DFT results

GaCd2NaSeS3 in Cm; PET-MAD-S 1.6 (machine-learned potential); bulk modulus B 47 GPa
AlLiRb2F6 in P-3m1, -1% biaxial strain in the (11-20) plane; PBEsol (remark: without LO-TO splitting); maximum zone-center phonon frequency (no LO-TO splitting) 699 cm-1
TiAl3-type Pd3In in I4/mmm; LDA; DOS within ~0.2 eV of EF 0.425 states/eV per atom; mean Fermi speed 6.168 10⁵ m/s
anatase-type ZrO2 in I41/amd; LDA; energy per atom referenced to the Pnma structure 40.75 meV atom⁻¹
PbHgS2 in Cm; r²SCAN+rVV10; V/N 28 Å³/atom
Al2IrRu3Ti2 in P4/mmm; HSE06; DOS within ~0.2 eV of EF 0.225 states/eV per atom
AgRb2Cl7 in I4/mmm; PBEsol; V/N 29 Å³/atom
SnInAu8Pd2 in P-1; LDA (VWN); theoretical Eg 0.0 eV
AlInSc2N4 in Cmmm, -2% biaxial strain in the (100) plane; SevenNet-0 (machine-learned potential); V/N 11 Å³/atom
Ta2SrO6 in P4/mmm; WC; theoretical Eg (direct) 2.688 eV [lab value: Ta2SrO6 (orthorhombic, Pnma): band gap 4.4 eV]
InPtRh2 in P4/mmm; r2SCAN; ΔHf -0.3 eV/atom
HfZr5N6 in P4/mmm; PET-OMat-S (machine-learned potential); ΔHf -1.8 eV/atom